First-principles data

According to PBEsol, Si: silicon with 1 Ge and 1 Sb added, and 3 Si removed, in charge state −1, structure f18c18 has an energy from the start of -1.20 eV.